First-principles data

r2SCAN run on SrCdSi (strontium cadmium silicide) in P63/mmc, hexagonal finished: net magnetization = 0.0 Bohr magnetons per atom
r2SCAN run on LaNb3O6 (lanthanum niobium oxide) in Cm, monoclinic finished: net magnetization = 0.0 Bohr magnetons per atom